Simulation summary

[r2SCAN+rVV10] Ge(111), with one Br on each top Ge atom, etch step (*Ge)3GeBr + H2O(g) + H2O(g) → (*Ge)3Ge(OH) + HBr(g) + H2O(g) (H2O replacing Br, with a second H2O as the proton's relay), 1.25 nm² cell: ZPE(TS) − ZPE(adsorbed state) = 0.01 eV, difference in zero-point vibrational energy between the transition state and the separated reactants = 0.13 eV, zero-point vibrational energy correction to the coadsorption energy of both reactants before reaction = 0.13 eV, zero-point contribution to the reaction energy with reactants and products both at infinite separation = -0.08 eV
[r2SCAN+rVV10] hydroxylated α-cristobalite SiO2(101) (single silanols, 4.9 OH/nm²), reaction O-WF3(OH)2* + H2O → O-WF2(OH)3* + HF (co-reactant's ligand exchange; following O-H* + WF6 → O-WF5* + HF and then O-WF5* + H2O → O-WF4(OH)* + HF and then O-WF4(OH)* + H2O → O-WF3(OH)2* + HF; the grafted W is bonded to one O of the surface), 1.63 nm² cell: change in zero-point energy from the adsorbed initial state to the transition state = -0.02 eV, vibrational zero-point contribution to the saddle-point energy relative to the reactants at infinite separation = 0.09 eV, zero-point correction to the adsorption energy of the unreacted molecule = 0.11 eV, zero-point contribution to the reaction energy, with reactants and products each at infinite separation = -0.04 eV
[r2SCAN+rVV10] non-crystalline Si3N4 with surface concentrations [NH2] = 4.3 nm⁻² and [NH] = 4.3 nm⁻², etch step (*N)2(*NH)Si(NH2) + HF(g) + NH3(g) → (*N)(*NH)SiF(NH2) + *NH + NH3(g) (HF breaking the Si-N back bond (to *N), with NH3 as the proton's relay), at the Si that starts bonded to N at 1.71, N at 1.71, N at 1.81 and N at 1.85 Å, whose 1.81 Å bond breaks, 1.16 nm² cell (remark: a proton is already shared or passed in the adsorbed state; one patch of a glass that a learned potential made; one site of one small amorphous model; the surface is metastable, as it has a lower form): ΔE_ZPE, adsorbed reactant to TS = 0.02 eV, E_coads(with ZPE) − E_coads(without ZPE) for both molecules before reaction = 0.17 eV
[r2SCAN+rVV10] clean InP(110) surface, reaction Ga(C2H5)3(g) → Ga(C2H5)2* + C2H5* (dissociative adsorption; Ga(C2H5)2 goes to the P atom and C2H5 to the In atom) at two top atoms that face each other across a trough (bare In and bare P), 1.47 nm² cell: change in activation energy on including ZPE, with the adsorbed state as the initial state = -0.03 eV, change in the transition-state energy on including ZPE, versus separated reactants = -0.03 eV, zero-point correction to E_ads before reaction = 0.00 eV, zero-point energy correction to the reaction energy from the separated reactants to the product = 0.00 eV
[r2SCAN+rVV10] hydroxylated α-Al2O3(0001), with 5.1 terminal OH and 5.1 bridging OH per nm², reaction O-H* + SiH3(NiPr2) → O-SiH3* + HNiPr2 (first ligand exchange), 1.37 nm² cell: change in activation energy on including ZPE, with the adsorbed state as the initial state = -0.11 eV, change in the transition-state energy on including ZPE, versus separated reactants = -0.06 eV, zero-point correction to E_ads before reaction = 0.04 eV, ΔE_ZPE of the overall reaction, from separated reactants to separated products = 0.04 eV
[r2SCAN+rVV10] hydroxylated monoclinic-phase HfO2 (-111), OH site density 2.3 per nm² terminal plus 2.3 per nm² bridging, reaction O-H* + InMe3 → O-InMe2* + CH4 (first ligand exchange), 1.31 nm² cell: change in activation energy on including ZPE, with the adsorbed state as the initial state = -0.13 eV, change in the transition-state energy on including ZPE, versus separated reactants = -0.05 eV, zero-point correction to E_ads before reaction = 0.08 eV, ΔE_ZPE of the overall reaction, from separated reactants to separated products = 0.01 eV
[r2SCAN+rVV10] adsorbate-free GaP(110), etch step CCl4(g) → CCl3 (near the surface, with no covalent bond to it) + Cl (on 1 Ga) (CCl4 breaking its C-Cl bond), 1.25 nm² cell: ZPE(TS) − ZPE(adsorbed state) = -0.02 eV, difference in zero-point vibrational energy between the transition state and the separated reactants = -0.01 eV, ΔZPE of adsorption before reaction = 0.01 eV, zero-point energy correction to the reaction energy, from separated reactants to product = -0.01 eV
[r2SCAN+rVV10] bare (-111) surface of monoclinic ZrO2, reaction AlMe2(OiPr) → AlMe(OiPr)* + Me* (dissociative adsorption), 1.33 nm² cell: change in zero-point energy from the adsorbed initial state to the transition state = -0.02 eV, vibrational zero-point contribution to the saddle-point energy relative to the reactants at infinite separation = 0.01 eV, zero-point correction to the adsorption energy of the unreacted molecule = 0.03 eV, zero-point correction to the reaction energy from the separated reactants to the product = 0.03 eV
[r2SCAN+rVV10] Si(100)-(2×1), with one H on each dimer atom, etch step (*Si)2(*SiH)SnH + H2O2(g) → (*Si)(*SiH)SnH(OH) + *Si(OH) (H2O2 breaking the Sn-Si back bond; Sn in place of the reacting Si atom), 1.18 nm² cell (remark: its electronic state is in doubt; the saddle may be that of another motion): ΔE_ZPE, adsorbed reactant to TS = -0.10 eV, transition-state ZPVE relative to that of the separated reactants = -0.06 eV
[r2SCAN+rVV10] Si0.5Ge0.5(100)-(2×1), with one Cl on each dimer atom, etch step (*Ge)SiCl3 + Cl(g) → *Ge• + SiCl4(g) (Cl• breaking the last Si-Ge back bond, from the Si side; once the site has reacted with 2 Cl2), at a site where one Si atom starts bonded to Cl at 2.07, Cl at 2.07, Cl at 2.09, Cl at 2.68, Ge at 2.55 Å, 1.22 nm² cell (remark: includes the strain of a crowded layer; one random arrangement of the alloy): ZPE(TS) − ZPE(adsorbed state) = 0.00 eV
[r2SCAN+rVV10] adsorbate-free GaAs(110), etch step NF3(g) → F (on 1 Ga) + NF2 (on 1 As) (NF3 breaking its N-F bond), 1.35 nm² cell: ΔE_ZPE, adsorbed reactant to TS = -0.04 eV, transition-state ZPVE relative to that of the separated reactants = -0.02 eV, ΔZPE for reactant adsorption = 0.03 eV, ZPE correction to the reaction energy (separated reactants → product) = -0.01 eV
[r2SCAN+rVV10] otherwise clean Ge(001)-2×1, reaction Br* + H* → HBr(g) (recombinative desorption) at the two atoms of one dimer (Ge-Br and Sn-H), 2.56 nm² cell: E_ZPE(TS) − E_ZPE(initial state) = -0.06 eV, zero-point energy correction to the reaction energy to the separated products = -0.04 eV